Simulation summary

1. tetragonal Mg<sub>2</sub>Pd<sub>9</sub>As (P4/mmm, #123): r²SCAN 4d-projected electron count per Pd site in the occupied bands 9.4, occupied Pd 4d band centre relative to E<sub>F</sub> -2.62 eV, 4s-projected electron count per As site in the occupied bands 1.8, occupied As 4s band centre relative to E<sub>F</sub> -11.11 eV, 4p-projected electron count per As site in the occupied bands 3.2, occupied As 4p band centre relative to E<sub>F</sub> -4.92 eV
2. monoclinic Ca<sub>3</sub>Au<sub>8</sub>Al<sub>3</sub> (C2/m, #12): r²SCAN plasma energy ħω_p 4.20 eV, rms electron group velocity at E<sub>F</sub> 6.06 ×10⁵ m/s, ρ·λ 18.3 ×10⁻¹⁶ Ω m², lowest plasma frequency ω<sub>p</sub> 3.50 eV, largest principal plasma frequency 5.05 eV, product of resistivity and electron mean free path along the most favourable axis 13.3 ×10⁻¹⁶ Ω m²
3. tetragonal Y<sub>2</sub>Rh<sub>5</sub>Sb<sub>2</sub> (P4/mmm, #123): r²SCAN ⟨V<sub>Bader</sub>⟩(Y) 15.0 Å3, ⟨V<sub>Bader</sub>⟩(Rh) 19.6 Å3, ⟨V<sub>Bader</sub>⟩(Sb) 21.7 Å3
4. orthorhombic Mg<sub>2</sub>VO<sub>3</sub> (Immm, #71): r²SCAN+U pressure coefficient of the band gap dE_g/dP 36.7 meV/GPa, theoretical band gap volume deformation potential -6.34 eV, theoretical direct band gap deformation potential ∂E<sub>g</sub>,dir/∂ln V -6.50 eV, d ln M/d ln V 0.21, bulk modulus (K) 173 GPa
5. monoclinic Ba<sub>2</sub>CdCl<sub>6</sub> (P2<sub>1</sub>/c, #14): r²SCAN+rVV10 first-neighbor distance r(Cd–Cl) 2.57 Å, first-neighbor distance r(Ba–Cl) 3.11 Å
6. tetragonal La<sub>2</sub>YS<sub>3</sub> (I4/mmm, #139): r²SCAN hyperbolic window width 0.00 eV, interband ε<sub>2</sub> averaged over 800–2500 nm 7.9
7. orthorhombic Ca<sub>2</sub>NpO<sub>4</sub> (Pbam, #55): r²SCAN magnetic moment 0.0 μ_B/atom
8. monoclinic LiCmO<sub>2</sub> (P2<sub>1</sub>/c, #14): r²SCAN occupation number n_6d per Cm atom 1.3, center of gravity of occupied Cm 6d states relative to the valence band edge E<sub>v</sub> -3.08 eV, occupation number n_5f per Cm atom 7.1, center of gravity of occupied Cm 5f states relative to the valence band edge E<sub>v</sub> -0.97 eV, 2p-projected electron count per O site in the occupied bands 5.0, VBM-referenced center of mass of the occupied O 2p partial DOS -2.54 eV
9. orthorhombic BiCuNiS<sub>3</sub> (P2<sub>1</sub>2<sub>1</sub>2<sub>1</sub>, #19): HSE06 theoretical minimum vertical gap between the valence and conduction bands 1.41 eV, theoretical energy gap including spin-orbit interaction 1.22 eV, theoretical smallest same-k valence-to-conduction gap with SOC 1.22 eV
10. tetragonal BaCa<sub>2</sub>Zn<sub>3</sub> (P4/mmm, #123): r²SCAN density of states at the Fermi level 0.71 per eV per atom
11. orthorhombic RbBa<sub>2</sub>NpS<sub>5</sub> (Immm, #71): r²SCAN+rVV10 Np-projected spin moment magnitude from a calculation with spin-orbit coupling 2.11 μB
12. tetragonal Bi<sub>2</sub>MoO<sub>6</sub> (P4<sub>2</sub>/mnm, #136): r²SCAN 2p-projected electron count per O site in the occupied bands 4.9, VBM-referenced center of mass of the occupied O 2p partial DOS -3.29 eV
13. orthorhombic Sc<sub>2</sub>SbS (Pnma, #62): r²SCAN absorption cross section per unit volume of a small sphere in water from 400 to 700 nm 14 μm²/μm³, absorption cross section per unit volume of a small sphere in water from 700 to 1350 nm 9.0 μm²/μm³
14. orthorhombic TiMnGe (Pnma, #62): r²SCAN plasma energy ħω_p 1.03 eV, rms electron group velocity at E<sub>F</sub> 1.81 ×10⁵ m/s, ρ·λ 89.7 ×10⁻¹⁶ Ω m², lowest plasma frequency ω<sub>p</sub> 0.75 eV, largest principal plasma frequency 1.23 eV, product of resistivity and electron mean free path along the most favourable axis 65.0 ×10⁻¹⁶ Ω m²
15. orthorhombic YRh<sub>2</sub>Pt<sub>3</sub> (Cmmm, #65): r²SCAN (remark: metallic, and in good metals electrons carry most of the heat) ratio of bulk modulus to shear modulus 2.36, longitudinal speed of sound 4.79 km s⁻¹, shear sound velocity 2.49 km s⁻¹, average sound speed v<sub>avg</sub> 2.79 km s⁻¹, Debye temperature 320 K, minimum lattice thermal conductivity 0.81 W/mK
16. orthorhombic AlBa<sub>2</sub>S<sub>5</sub>Sb (Pnma, no. 62): r²SCAN+rVV10 EFG tensor eigenvalue V<sub>zz</sub> for Ba -2.42 ×10²¹ V/m², asymmetry parameter η of the Ba EFG tensor 0.88, magnitude of C<sub>Q</sub>(Ba) 13.8 MHz, highest Ba NQR frequency 7.74 MHz, EFG tensor eigenvalue V<sub>zz</sub> for Al 1.60 ×10²¹ V/m², asymmetry parameter η of the Al EFG tensor 0.90